Simulation summary

Calculations on ScAgAuIn (space group F-43m) with DFT-r2SCAN yield a bulk modulus B0 of 107 GPa.

With r2SCAN+rVV10, we obtain for monoclinic LiAm2Br6 (space group C2/m, #12) a dNN(Am–Br) of 2.81 Å and a dNN(Li–Br) of 2.81 Å.